Simulation summary

Q: What does PET-OMat-S (machine-learned potential) give for ZrNi7 (space group P-6m2, No. 187) (keeping the NbNi7 lattice)?
A: The Hill shear modulus is 67.72 GPa, the Young's modulus (Voigt–Reuss–Hill average) is 183.1 GPa, the elastic stiffness constant C11 is 297.1 GPa, the elastic stiffness constant C12 is 169.0 GPa, the elastic stiffness constant C13 is 142.9 GPa and the elastic stiffness constant C33 is 350.7 GPa.

Q: What does PET-OMat-S (machine-learned potential) give for ordered CdTe0.75S0.25 (space group Pm-3m, No. 221)?
A: The Hill shear modulus is 23.14 GPa, the Young's modulus (Voigt–Reuss–Hill average) is 60.02 GPa, the elastic stiffness constant C11 is 89.64 GPa, the elastic stiffness constant C12 is 29.13 GPa, the elastic stiffness constant C44 is 19.32 GPa and the ν_VRH is 0.297.

Q: What does MACE-MPA-0 (machine-learned potential) give for TiAlV2Pd12 (space group I4/mmm, No. 139)?
A: The Hill shear modulus is 82.42 GPa, the Young's modulus (Voigt–Reuss–Hill average) is 213.8 GPa, the elastic stiffness constant C11 is 305.2 GPa, the elastic stiffness constant C12 is 85.48 GPa, the elastic stiffness constant C13 is 136.2 GPa and the elastic stiffness constant C33 is 253.1 GPa.

Q: What does Stillinger-Weber (force field) give for HgZnTe2 (space group P63mc)?
A: The Hill shear modulus is 17.08 GPa, the Young's modulus (Voigt–Reuss–Hill average) is 45.81 GPa, the elastic stiffness constant C11 is 77.63 GPa, the elastic stiffness constant C12 is 38.72 GPa, the elastic stiffness constant C13 is 32.91 GPa and the elastic stiffness constant C33 is 69.34 GPa.

Q: What does SevenNet-0 (machine-learned potential) give for VMoB2 (space group Amm2, No. 38)?
A: The Hill shear modulus is 74.26 GPa, the Young's modulus (Voigt–Reuss–Hill average) is 202.1 GPa, the ν_VRH is 0.361, the aggregate compressional wave velocity V_P is 6.913 km s⁻¹, the S-wave velocity of the polycrystalline material is 3.226 km s⁻¹ and the elastic Debye temperature θ_D is 505.3 K.

Q: What does PET-OMat-S (machine-learned potential) give for Na2CoS2 (space group Ibam, No. 72)?
A: The Hill shear modulus is 18.05 GPa, the Young's modulus (Voigt–Reuss–Hill average) is 45.67 GPa, the ν_VRH is 0.265, the aggregate compressional wave velocity V_P is 4.471 km s⁻¹, the S-wave velocity of the polycrystalline material is 2.528 km s⁻¹ and the elastic Debye temperature θ_D is 309.0 K.

Q: What does DFT-PBEsol give for Cs2AgAuTe2 (space group P-6m2, No. 187)?
A: The Hill shear modulus is 14.56 GPa, the Young's modulus (Voigt–Reuss–Hill average) is 37.47 GPa, the elastic stiffness constant C11 is 68.85 GPa, the elastic stiffness constant C12 is 38.14 GPa, the elastic stiffness constant C13 is 11.36 GPa and the elastic stiffness constant C33 is 33.74 GPa.

Q: What does MACE-MPA-0 (machine-learned potential) give for Ni6Cu2SnPb11 (space group Pm)?
A: The Hill shear modulus is 22.50 GPa, the Young's modulus (Voigt–Reuss–Hill average) is 59.95 GPa, the ν_VRH is 0.332, the aggregate compressional wave velocity V_P is 2.900 km s⁻¹, the S-wave velocity of the polycrystalline material is 1.454 km s⁻¹ and the elastic Debye temperature θ_D is 172.1 K.

Q: What does EAM (force field) give for Ta4Pd (space group I4/m, No. 87)?
A: The Hill shear modulus is 60.03 GPa, the Young's modulus (Voigt–Reuss–Hill average) is 161.8 GPa, the elastic stiffness constant C11 is 256.8 GPa, the elastic stiffness constant C12 is 123.8 GPa, the elastic stiffness constant C13 is 151.3 GPa and the elastic stiffness constant C33 is 222.7 GPa.

Task: estimate the DFT-PBEsol result for ZnNi5 (space group Cmmm, No. 65).
Answer: Hill shear modulus 90.84 GPa, Young's modulus (Voigt–Reuss–Hill average) 238.2 GPa, ν_VRH 0.311, aggregate compressional wave velocity V_P 5.973 km s⁻¹, S-wave velocity of the polycrystalline material 3.128 km s⁻¹ and elastic Debye temperature θ_D 472.8 K

Q: What does SevenNet-l3i5 (machine-learned potential) give for GdSbSO2 (space group Cm, No. 8)?
A: The Hill shear modulus is 19.09 GPa, the Young's modulus (Voigt–Reuss–Hill average) is 50.56 GPa, the ν_VRH is 0.324, the aggregate compressional wave velocity V_P is 3.629 km s⁻¹, the S-wave velocity of the polycrystalline material is 1.850 km s⁻¹ and the elastic Debye temperature θ_D is 225.8 K.

Task: estimate the DFT-r2SCAN result for Li2V2Se3S (space group P3m1, No. 156).
Answer: Hill shear modulus 51.93 GPa, Young's modulus (Voigt–Reuss–Hill average) 125.7 GPa, elastic stiffness constant C11 163.2 GPa, elastic stiffness constant C12 43.35 GPa and elastic stiffness constant C13 30.98 GPa

Q: What does PET-OMat-S (machine-learned potential) give for Ge2Se5 (space group C2/m, No. 12)?
A: The Hill shear modulus is 9.37 GPa, the Young's modulus (Voigt–Reuss–Hill average) is 23.33 GPa, the ν_VRH is 0.245, the aggregate compressional wave velocity V_P is 2.444 km s⁻¹, the S-wave velocity of the polycrystalline material is 1.420 km s⁻¹ and the elastic Debye temperature θ_D is 155.3 K.

Task: estimate the GFN1-xTB (tight binding) result for Al3Ga2P2As3 (space group Cm).
Answer: Hill shear modulus 33.06 GPa, Young's modulus (Voigt–Reuss–Hill average) 84.87 GPa, ν_VRH 0.283, empirical-model Hv 4.992 GPa, aggregate compressional wave velocity V_P 5.366 km s⁻¹ and S-wave velocity of the polycrystalline material 2.950 km s⁻¹

Task: estimate the PET-OMat-S (machine-learned potential) result for NiCoSn4 (space group I422, No. 97).
Answer: Hill shear modulus 43.18 GPa, Young's modulus (Voigt–Reuss–Hill average) 111.7 GPa, elastic stiffness constant C11 163.6 GPa, elastic stiffness constant C12 45.99 GPa, elastic stiffness constant C13 57.71 GPa and elastic stiffness constant C33 162.3 GPa

Q: What does DFT (LDA) give for LiTaO2 (space group R3m, No. 160)?
A: The Hill shear modulus is 98.81 GPa, the Young's modulus (Voigt–Reuss–Hill average) is 250.1 GPa, the elastic stiffness constant C11 is 503.6 GPa, the elastic stiffness constant C12 is 117.5 GPa and the elastic stiffness constant C13 is 38.27 GPa.